harmonic transition-state theory on r²SCAN+rVV10//rev-vdW-DF2 predicts that the decomposition of surface-bound MoO2 to surface-bound MoO and oxygen adatom on Mo(110) (remark: the same calculation in rev-vdW-DF2 missed its lab check on barriers; the saddle has no imaginary mode on a rigid slab; an earlier saddle may be higher) has a log10 of the forward rate constant in s⁻¹ (200 °C) of 10.8, a log10 of the forward rate constant in s⁻¹ (300 °C) of 11.1, a log10 of the forward rate constant in s⁻¹ (400 °C) of 11.3 and a log10 of the backward rate constant in s⁻¹ (300 °C, per site at unit coverages) of 10.8.
harmonic transition-state theory on RPBE//rev-vdW-DF2 predicts that the reaction RuH* + H* → Ru* + H2* on Ru(0001) has a log10 of the forward rate constant in s⁻¹ (200 °C, per site at unit coverages) of 7.9, a log10 of the forward rate constant in s⁻¹ (300 °C, per site at unit coverages) of 9.0, a log10 of the forward rate constant in s⁻¹ (400 °C, per site at unit coverages) of 9.8 and a log10 of the backward rate constant in s⁻¹ (300 °C, per site at unit coverages) of 12.5.
harmonic transition-state theory on r²SCAN+rVV10//rev-vdW-DF2 predicts that the reaction HCO* → CH* + O* on Rh(111) precovered with 4.0 CHC per nm² (1.01 nm² cell) (remark: the same calculation in rev-vdW-DF2 missed its lab check on clean surfaces' barriers; the surface itself rearranges; the layer rearranges into a lower form than its reference; counts from the reactant's rearranged layer; the slab's lower magnetic state isn't used) has a log10 of the forward rate constant in s⁻¹ (200 °C) of -4.3, a log10 of the forward rate constant in s⁻¹ (300 °C) of -1.2 and a log10 of the forward rate constant in s⁻¹ (400 °C) of 0.9.
harmonic transition-state theory on rev-vdW-DF2 gives Al–F bond cleavage in Al(CH3CH(CH2)CH3)2F* to give Al(CH3CH(CH2)CH3)2* and F* on the Al-terminated (110) surface of Al3Ti (remark: this method missed its lab check on barriers; only an estimate, as no saddle converged) a log10 of the forward rate constant in s⁻¹ (200 °C) of 7.7, a log10 of the forward rate constant in s⁻¹ (300 °C) of 8.7, a log10 of the forward rate constant in s⁻¹ (400 °C) of 9.4, a log10 of the backward rate constant in s⁻¹ (300 °C, per site at unit coverages) of 11.1 and a log10 of the reaction probability per collision from the gas (300 °C) of 0.0.